First-principles data

We ran rev-vdW-DF2 on the (112̄0) surface plane of ordered Hg₀.₂₅Zn₀.₇₅S₀.₇₅Se₀.₂₅ (R3m) (9.8 Å film) and found that its ionisation energy is 5.90 eV.